Simulation summary

According to r2SCAN, against HSE06's band edges, substitutional As on the Se site (As_Se) in RbLaSe2 (R-3m) has an energy of the defect's acceptor level (E_VBM = 0) of 1.48 eV and a min(E_T − E_V, E_C − E_T) for the deepest defect level of 1.48 eV.
According to r2SCAN, against HSE06's band edges, substitutional N on the O site (N_O) in InRhV2O8 (C2/m) has an energy of the defect's acceptor level (E_VBM = 0) of 1.68 eV and a min(E_T − E_V, E_C − E_T) for the deepest defect level of 1.58 eV.
According to r2SCAN, against HSE06's band edges, a missing Na atom (v_Na) in NaYO2 (R-3m) has an energy of the defect's acceptor level (E_VBM = 0) of 1.15 eV and a min(E_T − E_V, E_C − E_T) for the deepest defect level of 1.15 eV.
At the r2SCAN, against HSE06's band edges level, Tl on Pb's site in PbTiO3 (R3m) shows an energy of the defect's acceptor level (E_VBM = 0) of 0.85 eV and a min(E_T − E_V, E_C − E_T) for the deepest defect level of 0.85 eV.
At the r2SCAN+rVV10, against HSE06's band edges level, a missing Li atom (v_Li) in Li3AlTe3 (C222_1) shows an energy of the defect's acceptor level (E_VBM = 0) of 0.71 eV and a min(E_T − E_V, E_C − E_T) for the deepest defect level of 0.71 eV.
According to a hydrogen-like model (on r2SCAN+rVV10's band mass), a missing Na atom (v_Na) in NaYTe2 (R-3m) has an energy of the defect's acceptor level (E_VBM = 0) of 0.04 eV and a min(E_T − E_V, E_C − E_T) for the deepest defect level of 0.04 eV.
At the r2SCAN, against HSE06's band edges level, Si on V's site in Al2RhV3O12 (C2/m) shows an energy of the defect's acceptor level (E_VBM = 0) of 0.73 eV and a min(E_T − E_V, E_C − E_T) for the deepest defect level of 0.73 eV.
According to r2SCAN, against HSE06's band edges, the H interstitial (H_i) in In6WO12 (R-3) has an energy of the defect's acceptor level (E_VBM = 0) of 3.70 eV.
At the r2SCAN, against HSE06's band edges level, substitutional K on the Pb site (K_Pb) in Pb4PtZr3O12 (R3c) shows an energy of the defect's acceptor level (E_VBM = 0) of 0.49 eV and a min(E_T − E_V, E_C − E_T) for the deepest defect level of 0.49 eV.
According to r2SCAN+rVV10, against HSE06's band edges, substitutional As on the Se site (As_Se) in YAgSe2 (Pnma) has an energy of the defect's acceptor level (E_VBM = 0) of 0.72 eV and a min(E_T − E_V, E_C − E_T) for the deepest defect level of 0.72 eV.